DFT results

LDA gives VPt2Se6 (space group P-3m1) (with the lattice vectors of VPt2S6) an electronic DOS in a window of about ±0.2 eV centered on the Fermi energy of 0.397 states/eV per atom, a spin polarization P close to the Fermi level of 40.82 % and a largest on-site spin moment of 1.126 Bohr magnetons.

r2SCAN gives CrNb3C2N2 (space group P3m1) a cell volume per atom of 10.4 Å3/atom.

r2SCAN predicts that Fe5Al3 (space group Cmmm) (under uniaxial strain of -0.75% in the [001] direction) (remark: doubtful: it relaxed to a cell whose proportions differ from the given one's by over 8%) has an electronic DOS in a window of about ±0.2 eV centered on the Fermi energy of 0.710 states/eV per atom, a spin polarization P close to the Fermi level of -45.48 %, a largest on-site spin moment of 2.751 Bohr magnetons, a total energy per atom referenced to zero strain of 0.626 meV per atom and an axial stress under uniaxial loading (tensile positive) of -1.573 GPa.

r²SCAN+rVV10 predicts that PbSiOSe2 (space group P212121) has a hole effective mass mh* harmonically averaged over directions of 0.958 mₑ.

PBEsol gives Mg5TeSe4 (space group Immm) ((100) in-plane biaxial strain of -1%) a cell volume per atom of 21.0 Å3/atom.

OFR2 predicts that MoAl5 (space group P6322) (remark: doubtful: it includes the strain energy of another functional's geometry) has a total energy with respect to the P321 structure of -3.34 meV per atom.

PET-OMat-S (machine-learned potential) gives PdHg2Zn2 (space group R-3m) (remark: without LO-TO splitting) a highest Γ-point phonon frequency of 134 cm-1.

In the lab, unstrained PbO2 (β, P42/mnm) shows an optical gap of 1.7 eV. HSE06 gives pyrite-type PbO2 (space group Pa-3) (+3% uniaxial strain along [111]) a theoretical band gap of 0.00 eV.

PBEsol gives Cd3NbAu4 (space group P4/mmm) an electronic DOS in a window of about ±0.2 eV centered on the Fermi energy of 0.420 states/eV per atom, a Hill shear modulus of 31.14 GPa, an E_Hill of 86.66 GPa, a stiffness matrix element C11 of 158.5 GPa, a stiffness matrix element C12 of 119.7 GPa and a stiffness matrix element C13 of 121.7 GPa.

r2SCAN predicts that TaNi6Cd (space group P4/mmm) (-2% biaxial strain in the (001) plane) has a cell volume per atom of 12.1 Å3/atom.

PBEsol+DMFT predicts that FeCoPt (space group P63/mmc) (at 4.5 GPa) has a theoretical band gap of 0.00 eV.

MS1 predicts that Ni3Sb (space group P63/mmc) (10 GPa) has an electronic DOS in a window of about ±0.2 eV centered on the Fermi energy of 0.675 states/eV per atom.

PBEsol gives Sr4PdCuZn2 (space group P-6) an E_form of -0.28 eV per atom.

LDA predicts that SrPd2GaAl (space group I-4m2) has a cell volume per atom of 19.1 Å3/atom.

r²SCAN+D4+SOC predicts that C5H6IN3O2 (space group P212121) (at 0.5 GPa) has an average electron effective mass of 6.23 mₑ.

LDA predicts that TaPd6Al (space group P4/mmm) (+2% uniaxial strain along [001]) has an electronic DOS in a window of about ±0.2 eV centered on the Fermi energy of 0.123 states/eV per atom.

vdW-DF-cx predicts that RhPt8 (space group I4/mmm) (remark: doubtful: it includes the strain energy of another functional's geometry) has an E_form of 0.00 eV per atom.

LDA predicts that KAs4N3O6 (space group P6/mmm) has a cell volume per atom of 15.4 Å3/atom.

r2SCAN gives CaCo2Pb2 (space group I4/mmm) an E_form of 0.19 eV per atom.

LDA (VWN) gives Sc5CoGa4 (space group P4/mmm) ((001) in-plane biaxial strain of -1%) an electronic DOS in a window of about ±0.2 eV centered on the Fermi energy of 0.496 states/eV per atom, a spin polarization P close to the Fermi level of -2.35 % and a largest on-site spin moment of 0.598 Bohr magnetons.

r2SCAN gives NbCrPt6 (space group P4/mmm) a magnetic moment of 0.45 μB/atom.

LDA gives MgHg3Se2Te2 (space group Cmm2) a theoretical band gap of 0.00 eV.

PET-OMat-S (machine-learned potential) predicts that CdZn4S2Se3 (space group Imm2) ((100) in-plane biaxial strain of -3%) has a cell volume per atom of 22.5 Å3/atom.

r2SCAN predicts that TaNbCo4 (space group P-3m1) (P-3m1 configuration, 38% heteroatomic pairs) has a magnetic moment of 1.16 μB/atom.